{"formula": "WO3 (amorphous)", "case": "reaction W-O + HF → W-F + H-O of one molecule with one W-O bond, in the pre-reactive complex for attack at W in 6-fold O coordination, at a typical 1.94 Å bond to a leaving O that links 2 W at an angle of 121°", "xc": "r²SCAN+rVV10", "remark": "a learned potential made the glass; its cells are open ones, with large voids", "q_Bader(attacked W) [e]": 3.04, "q_Bader(leaving O) [e]": -1.02, "Bader charge of the fluorine from the molecule [e]": -0.78, "AIM charge on the hydrogen atom being transferred [e]": 0.76}